r2SCAN meta-GGA gives the sodium cobalt oxide Na2CoO3 (Cmc2_1) an E_f of -1.47 eV per atom.
r2SCAN meta-GGA gives Ca4HgO5 (C2/m) a calculated band gap Eg of 2.04 eV.
r2SCAN meta-GGA gives MgMn8Si10O30 (P1) (remark: the magnetic order is undecided) a maximum on-site magnetic moment of 4.18 μB, a magnetization of 0.37 T and an energy of the lowest non-ferromagnetic order relative to the ferromagnetic state of -7 meV per magnetic atom.
r2SCAN meta-GGA gives Zn2SnSe4 (I-42m) an E_f of -0.65 eV per atom.